First-principles data

When TaIrRhAl (I-4m2, tetragonal) is calculated with hybrid DFT (HSE06), the N(E) within ~0.2 eV of E_F is 0.101 states/eV per atom.
When MnNi7 (Fm-3m, cubic) (-1.5% (001) biaxial strain) is calculated with TM, the N(E) within ~0.2 eV of E_F is 1.033 states/eV per atom, the spin polarization around the Fermi energy is -62.44 % and the highest spin moment of any atom is 3.296 μB.
We ran rev-vdW-DF2 on B2 CoFe (-1.2% (110) biaxial strain) and found that its N(E) within ~0.2 eV of E_F is 0.877 states/eV per atom, its Fermi velocity averaged over the Fermi surface is 3.408 10⁵ m/s, its spin polarization around the Fermi energy is -63.78 %, its highest spin moment of any atom is 2.696 μB, its energy difference ΔE with respect to the unstrained lattice is 4.263 meV atom⁻¹ and its mean biaxial stress (tension positive) is -5.103 GPa. In experiments on unstrained CoFe (Pm-3m), the ordered moment is 2.9 μB (for Fe).
We ran hybrid DFT (HSE06) on RuCuZn2 (P4/mmm, tetragonal) and found that its N(E) within ~0.2 eV of E_F is 0.248 states/eV per atom, its Fermi velocity averaged over the Fermi surface is 6.154 10⁵ m/s, its Hill-averaged shear modulus G_H is 79.18 GPa, its aggregate Young's modulus Y (VRH) is 203.8 GPa, its single-crystal elastic constant C11 is 255.4 GPa and its single-crystal elastic constant C12 is 87.58 GPa.
We ran optB88-vdW on IrGe (P213) and found that its N(E) within ~0.2 eV of E_F is 0.231 states/eV per atom.
We ran HISS on YNiB2 (Amm2, orthorhombic) (at p = 2 GPa) and found that its N(E) within ~0.2 eV of E_F is 0.317 states/eV per atom and its Fermi velocity averaged over the Fermi surface is 4.340 10⁵ m/s.
When VWIr2 (Cmmm, orthorhombic) is calculated with DFT-PBEsol, the N(E) within ~0.2 eV of E_F is 0.788 states/eV per atom, the Fermi velocity averaged over the Fermi surface is 4.831 10⁵ m/s, the Hill-averaged shear modulus G_H is 169.4 GPa, the aggregate Young's modulus Y (VRH) is 434.5 GPa, the orientationally averaged unscreened plasma frequency is 6.962 eV and the direction-averaged ρλ is 6.325 10⁻¹⁶ Ω m².
We ran DFT (r2SCAN) on BaAsF (Cmcm, orthorhombic) (-2% (001) biaxial strain) (remark: doubtful) and found that its N(E) within ~0.2 eV of E_F is 0.156 states/eV per atom.
We ran hybrid DFT (HSE06) on CaZn2GaSi (I-4m2, tetragonal) (at the lattice parameters of CaZn2AlSi) and found that its N(E) within ~0.2 eV of E_F is 0.157 states/eV per atom.
When ordered Hf0.5Zr0.5PS (Imm2, orthorhombic) (at the lattice parameters of HfZrAs2S2) is calculated with r2SCAN+SOC, the N(E) within ~0.2 eV of E_F is 0.148 states/eV per atom.
When La2IrTe (R-3m, rhombohedral) is calculated with HSE03, the N(E) within ~0.2 eV of E_F is 0.621 states/eV per atom, the Fermi velocity averaged over the Fermi surface is 4.222 10⁵ m/s, the Hill-averaged shear modulus G_H is 30.45 GPa, the aggregate Young's modulus Y (VRH) is 79.27 GPa, the single-crystal elastic constant C11 is 106.5 GPa and the single-crystal elastic constant C12 is 43.21 GPa.
When SrCo2In2 (I4/mmm, tetragonal) is calculated with AM05, the N(E) within ~0.2 eV of E_F is 0.856 states/eV per atom.